| Crystal | Symmetry | Functional | Mean density of states in a window of roughly ±0.4 eV centred on EF [states/eV per atom] |
|---|---|---|---|
| Ti₂FeIr₂CuAl₂ | P4̄m2, tetragonal | DFT-PBEsol | 0.565 |